Simulation summary

1. MgCd2Te3 (Cc), interstitial C: the study of a defect (r²SCAN+rVV10, against HSE06's band edges) formation energy of the defect with the Fermi level at mid-gap, under growth conditions that favour it 5.09 eV, interstitial E_f at E_F = E_g/2 (elemental chemical potential) 5.09 eV
2. BeZnSi2As4 (I-4), indium at the silicon position (In_Si): the study of a defect (r²SCAN, against HSE06's band edges) formation energy of the defect with the Fermi level at mid-gap, under growth conditions that favour it 0.07 eV, defect formation energy at mid-gap on the lowest-energy site under the most favorable growth conditions 0.07 eV
3. Nb9VO25 (I-4), Bi on V's site: the study of a defect (r²SCAN, against HSE06's band edges) formation energy of the defect with the Fermi level at mid-gap, under growth conditions that favour it 3.13 eV
4. BiScO3 (C2/c), interstitial Cl: the study of a defect (r²SCAN, against HSE06's band edges) formation energy of the defect with the Fermi level at mid-gap, under growth conditions that favour it 3.06 eV, E_f(Cl_i) at E_F = E_VBM + E_g/2 with μ_Cl at its elemental value 1.32 eV
5. ThOTe (P4/nmm), fluorine at the oxygen position (F_O): the study of a defect (r²SCAN+rVV10, against HSE06's band edges) formation energy of the defect with the Fermi level at mid-gap, under growth conditions that favour it -0.48 eV
6. ordered Ge0.5Si0.5S2 (I-4), tin at the germanium position (Sn_Ge): the study of a defect (r²SCAN, against HSE06's band edges, with one trapped carrier's self-interaction removed) formation energy of the defect with the Fermi level at mid-gap, under growth conditions that favour it 0.22 eV
7. ZnS (P6222), hydrogen at an interstitial site (H_i): the study of a defect (r²SCAN+rVV10, against HSE06's band edges) formation energy of the defect with the Fermi level at mid-gap, under growth conditions that favour it 1.60 eV, E_f(H_i⁺, E_F = E_VBM) 0.20 eV
8. ScGa3N4 (Cm), interstitial Au: the study of a defect (r²SCAN, against HSE06's band edges) formation energy of the defect with the Fermi level at mid-gap, under growth conditions that favour it 4.56 eV, interstitial E_f at E_F = E_g/2 (elemental chemical potential) 4.40 eV